Calculated properties

crystal & symmetry & functional & electron effective mass [m₀] \\
\hline
Li2GaBTe4 & I-4 & SCAN+rVV10 & 0.55 \\
SrGa2S2Se2 & Cccm & HSE12 & 0.42 \\
RbK2Cu3As2 & R-3m & DFT (LDA) & 0.29 \\
CsRb2AuF4 & Imm2 & SG4 & 0.80 \\
ZrSnS4 & I-4 & TASK & 0.68 \\
Ba3S2Te & P-3m1 & DFT (PBEsol) & 0.40 \\
La2Pb2SO3Cl2 & Pm & r²SCAN+rVV10 & 0.79 \\
Sr2Se3S3 & P1 & mTASK & 0.69 \\